Calculated properties

At the r²SCAN with spin–orbit coupling level, mobile electrons in SrS2 (space group I4/mcm, no. 140) shows a Seebeck coefficient at 600 K (doping 1e+18 per cm³) of -699 μV/K, a Seebeck coefficient at 600 K (doping 1e+19 per cm³) of -501 μV/K, a Seebeck coefficient at 600 K (doping 1e+20 per cm³) of -307 μV/K and a Seebeck coefficient at 600 K (doping 1e+21 per cm³) of -140 μV/K.

According to r²SCAN+rVV10, Ba2LuInSe5 (space group Cmc21, no. 36) (evaluated at temperature T = 600 K) has a frequency below which heat is carried in 100 nm grains (50%) of 40 cm-1 and a frequency below which heat is carried in 100 nm grains (90%) of 96 cm-1.

At the DFT-r2SCAN level, TlAlSiO4 (space group Pnma, no. 62) shows an electron Frohlich coupling of 4.32, an electron polaron binding of 142 meV, an electron polaron mass of 1.5 m_e and a mean longitudinal polar phonon of 31 meV.

At the DFT-r2SCAN level, antiperovskite Ti3InN (remark: without LO-TO splitting) shows a highest zone-center phonon of 615 cm-1.

At the DFT-r2SCAN level, Mg4B6O12Se (space group I-43m, no. 217) (remark: signs depend on the cell's orientation) shows a piezoelectric strain coefficient (d14) of 5.5 pC/N.

At the DFT-r2SCAN level, Ca2SnO4 (space group Pbam, no. 55) (evaluated at temperature T = 600 K) shows a lattice thermal conductivity (a) of 4.2 W/(m K), a lattice thermal conductivity (b) of 4.3 W/(m K) and a lattice thermal conductivity (c) of 7.9 W/(m K).

According to DFT-r2SCAN, Ca3ZnON2 (space group P4/mmm, no. 123) has an electronic permittivity of 5.05, an ionic permittivity of 9.95, a refractive index of 2.25, a birefringence of 0.246, a reflectance below the gap of 0.147 and an electronic polarisability of 14.6 Å³ per formula unit.

At the HSE06 with spin–orbit coupling level, LaMoN3 (space group R3c, no. 161) shows a undoped carriers of each sign (900 K) of 3e+15 per cm³.

At the DFT-r2SCAN level, Ta5Ge3 (space group I4/mcm, no. 140) (evaluated at temperature T = 300 K) shows a cubic forces at classical thermal displacements percent of harmonic of 12, a four phonon percent of heat carrying phonons scattering of 7 and a tunnelling percent of conductivity of 3.

According to HSE06 with spin–orbit coupling, holes in KMgSb (space group P4/nmm) has a Seebeck coefficient at 900 K (doping 1e+18 per cm³) of 644 μV/K, a Seebeck coefficient at 900 K (doping 1e+19 per cm³) of 447 μV/K, a Seebeck coefficient at 900 K (doping 1e+20 per cm³) of 256 μV/K and a Seebeck coefficient at 900 K (doping 1e+21 per cm³) of 105 μV/K.

According to HSE06 with spin–orbit coupling, mobile electrons in Ba3Sn2 (space group P43212, no. 96) has a Seebeck coefficient at 900 K (doping 1e+18 per cm³) of -166 μV/K, a Seebeck coefficient at 900 K (doping 1e+19 per cm³) of -316 μV/K, a Seebeck coefficient at 900 K (doping 1e+20 per cm³) of -311 μV/K and a Seebeck coefficient at 900 K (doping 1e+21 per cm³) of -132 μV/K.

According to HSE06 with spin–orbit coupling, p-type carriers in AlPS4 (space group P222, no. 16) has a highest power factor over relaxation time (300 K) of 5.0 ×10¹⁰ W/(m K² s), a highest power factor over relaxation time (600 K) of 11 ×10¹⁰ W/(m K² s) and a highest power factor over relaxation time (900 K) of 15 ×10¹⁰ W/(m K² s).

At the DFT-r2SCAN level, Li2SrSiO4 (space group P3121, no. 152) (remark: signs depend on the cell's orientation) shows a piezoelectric strain coefficient (d11) of 1.7 pC/N and a piezoelectric strain coefficient (d14) of -1.0 pC/N.

According to r²SCAN+rVV10, K2MgSn2S6 (space group C2/m) (at 600 K) has a median speed (heat carriers along the worst direction) of 1.7 km/s and a median lifetime (heat carriers along the worst direction) of 4.5 ps.

According to DFT-r2SCAN, HfMoSi (space group Pnma, no. 62) has a rms displacement at 298 K (Hf, a) of 0.059 Å, a rms displacement at 298 K (Hf, b) of 0.056 Å, a rms displacement at 298 K (Hf, c) of 0.058 Å, a rms displacement at 298 K (Mo, a) of 0.053 Å, a rms displacement at 298 K (Mo, b) of 0.055 Å and a rms displacement at 298 K (Mo, c) of 0.049 Å.

At the DFT-r2SCAN level, K2C2O4 (space group Pbam, no. 55) shows a percent change of axes for 1 percent of volume (a) of 0.23, a percent change of axes for 1 percent of volume (b) of 0.28 and a percent change of axes for 1 percent of volume (c) of 0.49.